DFT results

When Mo2Ir3Ni3 (P-6m2) is calculated with r²SCAN+rVV10 (remark: doubtful: it includes the strain energy of another functional's geometry), the ΔE_f is -0.20 eV/atom.
When Ba2RuCoO6 (Fm-3m) is calculated with GGA-PBEsol, the ΔE_f is -1.88 eV/atom.
We ran GGA-PBEsol on ScAlBr₆ (Fm3̄m, #225) and found that its ΔE_f is -1.35 eV/atom.
We ran r²SCAN on ordered Ga₁.₅Al₀.₅NAs (P3m1, #156) and found that its ΔE_f is -0.34 eV/atom.
When ordered MnS₀.₅Te₀.₅ (I4̄2d, #122) is calculated with GGA-PBEsol (remark: not the ground state), the ΔE_f is -0.09 eV/atom.
When RhCo₃Ni₂Al₆ (I4/mmm, #139) is calculated with LDA (remark: doubtful: it includes the strain energy of another functional's geometry), the ΔE_f is -0.73 eV/atom.
We ran mBEEF on Na2SrO2 (P-3m1) (remark: doubtful: the cell isn't fully relaxed) and found that its ΔE_f is -2.03 eV/atom.
When ordered Ag₂Cd₀.₅Hg₀.₅Br₄ (Amm2, #38) is calculated with LDA, the ΔE_f is -0.63 eV/atom.
When V2TiMoS8 (Pmm2) is calculated with optB86b-vdW (remark: doubtful: it includes the strain energy of another functional's geometry), the ΔE_f is -1.11 eV/atom.
We ran r²SCAN on CaCu₂In (R3̄m, #166) and found that its ΔE_f is -0.21 eV/atom.
We ran r²SCAN on Zr₂CoGe₂ (C2/m, #12) and found that its ΔE_f is -0.76 eV/atom.
We ran r²SCAN+SOC on Zr₅In₂C₃ (R3̄m, #166) (remark: doubtful: it includes the strain energy of another functional's geometry) and found that its ΔE_f is -0.93 eV/atom.
When La₂PbTiO₆ (R3, #146) is calculated with SevenNet-0 (machine-learned potential), the ΔE_f is -2.87 eV/atom.
We ran HSE on Mn₂Pd₄InSb (R3̄m, #166) (remark: doubtful: it includes the strain energy of another functional's geometry) and found that its ΔE_f is -0.72 eV/atom.
We ran LDA on Ni₃In₂Bi (P6/mmm, #191) (P6/mmm configuration, 33% heteroatomic pairs) (remark: doubtful: it includes the strain energy of another functional's geometry) and found that its ΔE_f is -0.11 eV/atom.
We ran optPBE-vdW on GaAl₂Sb₃ (P3m1, #156) and found that its ΔE_f is -0.19 eV/atom.